Computed values

Q: What does DFT-PBEsol give for a (001)-oriented slab of Bi₃Ca₂In₂ (film thickness ca. 10 Å, {0001} surface in the underlying hexagonal setting)?
A: The DOS near EF (about ±0.2 eV) is 0.471 states/eV per atom.

Task: estimate the DFT (LDA) result for a neutral Te-on-Se antisite defect (Te_Se) (site 2 of 2) in Ge₆S₃Se₂Te (space group Cm) (36 atoms per supercell).
Answer: calculated energy of the lowest unoccupied state relative to the highest occupied state 0.187 eV

Q: What does HSEsol give for a (112̄0)-oriented surface of AlHSiSr (space group P3m1) (16.8-Å-thick slab)?
A: The CBM depth below vacuum is 3.23 eV.

Task: estimate the DFT-HSE06 result for Ga₂MgPt₂ (space group Cm).
Answer: calculated energy gap 0.00 eV

Task: estimate the DFT-PBEsol result for a (100)-oriented slab of AgMgRbTe₂ (thickness: approx. 9 Å).
Answer: CBM depth below vacuum 2.83 eV

Task: estimate the SCAN+rVV10 result for Au₂RhZn₅ (space group Fmmm).
Answer: DOS near EF (about ±0.4 eV) 0.267 states/eV per atom

Task: estimate the DFT-PBEsol result for BCaPt₃ (space group P3̄1m).
Answer: DOS near EF (about ±0.4 eV) 0.299 states/eV per atom

Q: What does DFT-r2SCAN give for AlInSe₂ (space group P1̄)?
A: The average volume per atom is 28.1 Å³ per atom.

Q: What does DFT-HSE06 give for a neutral Se interstitial in Cd3Hg3SeTe5 (space group P3m1) (36-atom cell, from the pure elements) (remark: doubtful: it includes the strain energy of another functional's geometry)?
A: The E_form is 0.82 eV.

Q: What does DFT-HSE06 give for a (010)-oriented surface of CuLaO₃ (space group Pbcm) (6.3-Å-thick slab)?
A: The calculated minimum direct band gap is 2.508 eV.

Task: estimate the LDA (VWN) result for a neutral Mo vacancy (V_Mo) in MoPt₇ (space group I4/mmm) (40 atoms per supercell).
Answer: DOS near EF (about ±0.4 eV) 1.116 states/eV per atom

Task: estimate the GAM result for a (112̄0)-oriented surface of CoNi₃Pt₃ (space group R3m) (4.0-Å-thick slab).
Answer: WF 4.68 eV

Q: What does DFT-r2SCAN give for Bi2YInO6 (space group Pc)?
A: The average volume per atom is 14.8 Å³ per atom.

Task: estimate the DFT-HSE06 result for a nanosheet of GeSb₂Te₄ (space group Pbam) (layer count 1).
Answer: valence band maximum below the vacuum level 4.41 eV

Q: What does DFT-PBEsol give for a (001)-oriented surface of NbSi₆Ti₂ (space group C222) (6.6-Å-thick slab)?
A: The DOS near EF (about ±0.2 eV) is 0.972 states/eV per atom.

Q: What does vdW-DF3-opt1 give for CaMgO₈S₂ (space group P3̄m1)?
A: The average volume per atom is 12.2 Å³ per atom.